CrFePt2 in P4/mmm
functional: r²SCAN
density of states N(E) averaged over approximately EF ± 0.4 eV: 0.769 states/eV per atom
max. atomic spin moment ms: 3.276 μB

TiCr3N4 in Pm-3m
functional: PET-OMat-S (machine-learned potential)
remark: not the ground state
formation enthalpy: -0.78 eV/atom

SiSn in P3m1
functional: PBEsol
elastic stiffness coefficient c33: 120.7 GPa
elastic stiffness coefficient c44: 27.70 GPa
Poisson's ratio (Voigt–Reuss–Hill average): 0.297
HV (empirical estimate): 4.062 GPa
polycrystalline longitudinal sound velocity: 4.521 km/s
transverse elastic wave velocity in the polycrystal: 2.428 km/s

NaYIr5Ag5 in Cmm2, at 9 GPa
functional: r²SCAN+SOC
density of states N(E) averaged over approximately EF ± 0.4 eV: 0.568 states/eV per atom

Mo3Ru3Co in R3m, +3% biaxial strain in the (0001) plane
functional: PET-OMat-S (machine-learned potential)
mean atomic volume: 14.8 Å³/atom

GeSi4C5 in P3m1
functional: r²SCAN
min. optical phonon freq. at Γ (imag. as negative): 138.3 cm-1

FeBC in P63mc, on the lattice of OsBC
functional: PBEsol
density of states N(E) averaged over approximately EF ± 0.2 eV: 0.279 states/eV per atom
spin polarization ratio near the Fermi energy: -43.87 %
max. atomic spin moment ms: 2.827 μB

KI in Pm-3m
functional: PBE
one-third of the trace of the high-frequency dielectric tensor: 3.201
experiment: KI (cubic, Fm-3m): electronic permittivity = 2.7

BiFeO3 in R3c
functional: revPBE
remark: not the ground state
total magnetic moment per atom: 0.70 μ_B/atom
experiment: BiFeO3 (perovskite): saturation moment per atom = 0.01 μB (in a saturating field, 5 K, weak ferromagnetism of canted antiferromagnet, epitaxial film, SQUID magnetometry)

ZnSnBr6, two-dimensional structure
functional: HSE06
theoretical direct band gap: 3.064 eV

gray antimony (Sb), started as R-3m
functional: rev-vdW-DF2
remark: doubtful
density of states N(E) averaged over approximately EF ± 0.4 eV: 0.182 states/eV per atom

GaAl2PAs2 in P3m1, at 0.5 GPa
functional: PBEsol
min. optical phonon freq. at Γ (imag. as negative): 59.64 cm-1
one-third of the trace of the high-frequency dielectric tensor: 10.23

Ga3AlN2P2 in Cm, -0.8% uniaxial strain along [010]
functional: LDA
theoretical E_gap: 0.00 eV

In3GaAl2P6 in P3m1, +1.12% shear strain between [11-20] and [0001]
functional: PBEsol
conduction-band effective mass: 0.13 m_e

Ba3MnV2O9 in P63/mmc
functional: PBE+U
mean atomic volume: 13.8 Å³/atom

NbCrGe in P3m1
functional: SevenNet-l3i5 (machine-learned potential)
remark: doubtful: it relaxed to a cell whose proportions differ from the given one's by over 8%; without LO-TO splitting
highest-frequency Γ mode without LO–TO splitting: 296 cm-1